DFT results

Hf0.5Zr0.5O2:Ca (Pca2₁, 6.25% cation-site substitution, 3.12% of O sites vacant for charge balance), 0% biaxial strain relative to the polar phase's (111) plane, lowest-energy orientation for this phase, one Hf15Zr15Ca2O62 SQS cell | HSE06 on r2SCAN+rVV10 geometries (remark: not checked against measurements) | calculated band gap (counting any defect levels) 5.09 eV
Ruddlesden-Popper Sr5Ti4O13 supercell (2 f.u.) in which Ca replaces 1 of the Sr atoms, P1 space group, no applied stress | DFT (PBEsol) (remark: not checked against measurements) | calculated band gap 1.88 eV
P21/c monoclinic ZrO2 with cation-site Y (3.12%) and anion-site Cl (1.56%), zero external stress, random alloy modelled by one Zr31YO63Cl SQS | HSE06 on r2SCAN+rVV10 geometries (remark: not checked against measurements) | calculated band gap (counting any defect levels) 5.26 eV
polar orthorhombic HfO2 (space group Pca2_1) with 6.25% of the cations replaced by Mg and 12.5% by Nb, zero external stress, random alloy modelled by one Hf26Nb4Mg2O64 SQS | HSE06 hybrid DFT (remark: not checked against measurements) | calculated band gap (counting any defect levels) 4.50 eV